First-principles data

monoclinic Al2 Mo1 Ti2 in C2/m, No. 12; HSE; bulk modulus: 141 GPa
rhombohedral Hf1 O3 Zn1 in R3c, No. 161; MACE-MPA-0 (machine-learned potential) (remark: doubtful); bulk modulus: 187 GPa